Calculated properties

crystal & system & theory & remark & work function [eV] \\
\hline
niobium disulphide & nanosheet & r2SCAN & - & 5.44 \\
titanium diselenide & nanosheet, bilayer, one layer rotated by 180°, Se over deeper-lying Se & r2SCAN & - & 5.42 \\
germanium diselenide & nanosheet & LDA & - & 5.84 \\
tantalum(IV) sulfide & nanosheet, bilayer, parallel stacking, S over S & r²SCAN+rVV10 & - & 5.14 \\
titanium(IV) sulfide & nanosheet, 2L, parallel, top-layer S over bottom-layer Ti & PBE+D3(BJ) & - & 5.83 \\
HfSTe & nanosheet, bilayer, 180° twist, Te on top of Te & MS2 & doubtful & 4.85 \\
GaIn$_{2}$Se$_{4}$ & nanosheet, bilayer, 180° twist, Se on top of Se & PBE+D3(BJ) & doubtful & 4.12 \\
BiBrInP & nanosheet, bilayer, one layer rotated by 180°, Bi directly above P & PBE+D3(BJ) & doubtful & 4.97 \\